We ran r2SCAN shifted to the HSE06 gap on orthorhombic Mg(OH)F in No. 19 and found that its zero-frequency electronic refractive index is 1.48, its ε_inf is 2.19, its optical constant n at 589 nm is 1.49, its long-wavelength Δn is 0.020, its birefringence at 589 nm is 0.020 and its Abbe value is 99.
When monoclinic Rb2NiIO6 in No. 12 is calculated with r2SCAN shifted to the HSE06 gap, the zero-frequency electronic refractive index is 1.83, the ε_inf is 3.34, the optical constant n at 589 nm is 1.89, the long-wavelength Δn is 0.304, the birefringence at 589 nm is 0.365 and the Abbe value is 17.
When α-AgSbS2 in C2/c is calculated with r2SCAN shifted to the HSE06 gap, the zero-frequency electronic refractive index is 2.85, the ε_inf is 8.15, the optical constant n at 589 nm is 3.27, the long-wavelength Δn is 0.243, the birefringence at 589 nm is 0.480 and the threshold energy for direct absorption of 1 per micrometer is 2.31 eV. In the lab, it shows a size of the birefringence of 0.45 (miargyrite, at 589 nm).
We ran r2SCAN shifted to the HSE06 gap on tetragonal NaDyO2 in No. 141 and found that its zero-frequency electronic refractive index is 1.83, its ε_inf is 3.35, its optical constant n at 589 nm is 1.86, its long-wavelength Δn is 0.032, its birefringence at 589 nm is 0.033 and its Abbe value is 41.
When orthorhombic RbAu2PS4 in No. 23 is calculated with r2SCAN+rVV10 shifted to the HSE06 gap, the zero-frequency electronic refractive index is 2.35, the ε_inf is 5.53, the optical constant n at 589 nm is 2.49, the long-wavelength Δn is 0.181, the birefringence at 589 nm is 0.190 and the threshold energy for direct absorption of 1 per micrometer is 2.91 eV.
We ran r2SCAN shifted to the HSE06 gap on rhombohedral SrGa2As2O7 in No. 155 and found that its zero-frequency electronic refractive index is 1.75, its ε_inf is 3.06, its optical constant n at 589 nm is 1.78, its long-wavelength Δn is 0.071, its birefringence at 589 nm is 0.079 and its Abbe value is 36.
When monoclinic C9H11ClN6O2 in No. 4 is calculated with r2SCAN+rVV10 shifted to the HSE06 gap, the zero-frequency electronic refractive index is 1.77, the ε_inf is 3.13, the optical constant n at 589 nm is 1.83, the long-wavelength Δn is 0.270, the birefringence at 589 nm is 0.319 and the Abbe value is 14.
We ran r2SCAN+rVV10 shifted to the HSE06 gap on triclinic C28H22Cl2CuN6O2S2 in No. 2 and found that its zero-frequency electronic refractive index is 1.87, its ε_inf is 3.49, its optical constant n at 589 nm is 1.93, its long-wavelength Δn is 0.533, its birefringence at 589 nm is 0.604 and its Abbe value is 19.
When monoclinic BaAg2GeSe2S2 in No. 5 is calculated with r2SCAN+rVV10 shifted to the HSE06 gap, the zero-frequency electronic refractive index is 2.54, the ε_inf is 6.44, the optical constant n at 589 nm is 2.74, the long-wavelength Δn is 0.163, the birefringence at 589 nm is 0.221 and the threshold energy for direct absorption of 1 per micrometer is 2.59 eV.
We ran r2SCAN shifted to the HSE06 gap with spin–orbit coupling on tetragonal Sr2BiNbO6 in No. 99 and found that its zero-frequency electronic refractive index is 2.15, its ε_inf is 4.63, its optical constant n at 589 nm is 2.28, its long-wavelength Δn is 0.090, its birefringence at 589 nm is 0.181 and its Abbe value is 8.4.
We ran r2SCAN shifted to the HSE06 gap on monoclinic Ba2Cu(PO4)2 in No. 12 and found that its zero-frequency electronic refractive index is 1.63, its ε_inf is 2.67, its optical constant n at 589 nm is 1.65, its long-wavelength Δn is 0.068, its birefringence at 589 nm is 0.085 and its Abbe value is 44.
When monoclinic BiMo2O7(O3) in No. 11 is calculated with r2SCAN+rVV10 shifted to the HSE06 gap, the zero-frequency electronic refractive index is 2.11, the ε_inf is 4.44, the optical constant n at 589 nm is 2.18, the long-wavelength Δn is 0.171, the birefringence at 589 nm is 0.205 and the Abbe value is 22.
We ran r2SCAN+U shifted to the HSE06 gap on monoclinic ZnVF6 in No. 12 and found that its zero-frequency electronic refractive index is 1.58, its ε_inf is 2.51, its optical constant n at 589 nm is 1.61, its long-wavelength Δn is 0.031, its birefringence at 589 nm is 0.033 and its Abbe value is 35.
We ran r2SCAN+U shifted to the HSE06 gap on monoclinic Cs3Mn4P12O36 in No. 8 and found that its zero-frequency electronic refractive index is 1.62, its ε_inf is 2.61, its optical constant n at 589 nm is 1.78, its long-wavelength Δn is 0.108, its birefringence at 589 nm is 0.509 and its threshold energy for direct absorption of 1 per micrometer is 1.53 eV.
We ran r2SCAN+rVV10 shifted to the HSE06 gap on rhombohedral RbCrSe2 in No. 166 and found that its zero-frequency electronic refractive index is 2.67, its ε_inf is 7.11, its optical constant n at 589 nm is 3.32, its long-wavelength Δn is 0.276, its birefringence at 589 nm is 0.598 and its threshold energy for direct absorption of 1 per micrometer is 2.13 eV.
When tetragonal NaLaCu2F8 in No. 97 is calculated with r2SCAN shifted to the HSE06 gap, the zero-frequency electronic refractive index is 1.49, the ε_inf is 2.23, the optical constant n at 589 nm is 1.50, the long-wavelength Δn is 0.023, the birefringence at 589 nm is 0.025 and the Abbe value is 81.
When scheelite-type RbOsO4 is calculated with r2SCAN shifted to the HSE06 gap, the zero-frequency electronic refractive index is 1.88, the ε_inf is 3.52, the optical constant n at 589 nm is 1.89, the long-wavelength Δn is 0.062, the birefringence at 589 nm is 0.074 and the threshold energy for direct absorption of 1 per micrometer is 1.94 eV.
We ran r2SCAN+rVV10 shifted to the HSE06 gap on monoclinic C16H12CdN6O4 in No. 15 and found that its zero-frequency electronic refractive index is 1.84, its ε_inf is 3.40, its optical constant n at 589 nm is 1.92, its long-wavelength Δn is 0.331, its birefringence at 589 nm is 0.401 and its Abbe value is 11.
We ran r2SCAN shifted to the HSE06 gap on triclinic AgCuHg2F8 in No. 2 and found that its zero-frequency electronic refractive index is 1.79, its ε_inf is 3.21, its optical constant n at 589 nm is 1.88, its long-wavelength Δn is 0.206, its birefringence at 589 nm is 0.323 and its Abbe value is 7.8.
When Ca2FeAlO5 in Ima2 is calculated with r2SCAN+U shifted to the HSE06 gap, the zero-frequency electronic refractive index is 1.90, the ε_inf is 3.62, the optical constant n at 589 nm is 1.95, the long-wavelength Δn is 0.104, the birefringence at 589 nm is 0.123 and the Abbe value is 24. In experiments on Ca2FeAlO5 (Ima2), the refractive index is 2.01 (brownmillerite).
When monoclinic Sr6AsN2Cl3 in No. 12 is calculated with r2SCAN+rVV10 shifted to the HSE06 gap, the zero-frequency electronic refractive index is 2.16, the ε_inf is 4.66, the optical constant n at 589 nm is 2.33, the long-wavelength Δn is 0.029, the birefringence at 589 nm is 0.063 and the threshold energy for direct absorption of 1 per micrometer is 2.67 eV.
When LiZnPO4 in R3 is calculated with r2SCAN shifted to the HSE06 gap, the zero-frequency electronic refractive index is 1.59, the ε_inf is 2.54, the optical constant n at 589 nm is 1.61, the long-wavelength Δn is 0.011, the birefringence at 589 nm is 0.012 and the Abbe value is 74.
When triclinic HgTeO3 in No. 2 is calculated with r2SCAN shifted to the HSE06 gap, the zero-frequency electronic refractive index is 2.15, the ε_inf is 4.62, the optical constant n at 589 nm is 2.23, the long-wavelength Δn is 0.046, the birefringence at 589 nm is 0.047 and the Abbe value is 20.
When tetragonal Ca6N2Te3 in No. 139 is calculated with r2SCAN+rVV10 shifted to the HSE06 gap, the zero-frequency electronic refractive index is 2.39, the ε_inf is 5.73, the optical constant n at 589 nm is 2.65, the long-wavelength Δn is 0.084, the birefringence at 589 nm is 0.234 and the threshold energy for direct absorption of 1 per micrometer is 2.17 eV.
We ran r2SCAN shifted to the HSE06 gap on Cu2ZnSiSe4 in I-4 and found that its zero-frequency electronic refractive index is 2.73, its ε_inf is 7.43, its optical constant n at 589 nm is 3.09, its long-wavelength Δn is 0.012, its birefringence at 589 nm is 0.036 and its threshold energy for direct absorption of 1 per micrometer is 2.01 eV.
When tetragonal LiBiO2 in No. 129 is calculated with r2SCAN+rVV10 shifted to the HSE06 gap, the zero-frequency electronic refractive index is 2.58, the ε_inf is 6.68, the optical constant n at 589 nm is 2.64, the long-wavelength Δn is 0.573, the birefringence at 589 nm is 0.558 and the threshold energy for direct absorption of 1 per micrometer is 1.68 eV.
When layered perovskite BaLa2In2O7 is calculated with r2SCAN shifted to the HSE06 gap, the zero-frequency electronic refractive index is 2.02, the ε_inf is 4.07, the optical constant n at 589 nm is 2.06, the long-wavelength Δn is 0.010, the birefringence at 589 nm is 0.010 and the Abbe value is 33.
When monoclinic InCrBr3 in No. 14 is calculated with r2SCAN+U+rVV10 shifted to the HSE06 gap, the zero-frequency electronic refractive index is 2.18, the ε_inf is 4.74, the optical constant n at 589 nm is 2.31, the long-wavelength Δn is 0.106, the birefringence at 589 nm is 0.120 and the threshold energy for direct absorption of 1 per micrometer is 2.47 eV.
When rhombohedral Cs2CaVBr6 in No. 166 is calculated with r2SCAN+U+rVV10 shifted to the HSE06 gap, the zero-frequency electronic refractive index is 1.78, the ε_inf is 3.16, the optical constant n at 589 nm is 1.81, the long-wavelength Δn is 0.011, the birefringence at 589 nm is 0.013 and the Abbe value is 37.
We ran r2SCAN shifted to the HSE06 gap on RbAgMoO4 in P21/m and found that its zero-frequency electronic refractive index is 1.85, its ε_inf is 3.43, its optical constant n at 589 nm is 1.90, its long-wavelength Δn is 0.104, its birefringence at 589 nm is 0.122 and its Abbe value is 26.
We ran r2SCAN shifted to the HSE06 gap on monoclinic RbLu(SeO4)2 in No. 12 and found that its zero-frequency electronic refractive index is 1.62, its ε_inf is 2.61, its optical constant n at 589 nm is 1.63, its long-wavelength Δn is 0.027, its birefringence at 589 nm is 0.028 and its Abbe value is 56.
When Ag2Al2TeS3 in C2 is calculated with r2SCAN shifted to the HSE06 gap, the zero-frequency electronic refractive index is 2.40, the ε_inf is 5.75, the optical constant n at 589 nm is 2.54, the long-wavelength Δn is 0.082, the birefringence at 589 nm is 0.092 and the threshold energy for direct absorption of 1 per micrometer is 2.79 eV.